r2SCAN+rVV10//rev-vdW-DF2 run on CH₃NC(CH₃)NC* + O* -> CH₂NC(CH₃)NC* + OH* on Ru (0001) (remark: the same calculation in rev-vdW-DF2 missed its lab check) finished: activation barrier from reactants adsorbed at infinite separation = 1.42 eV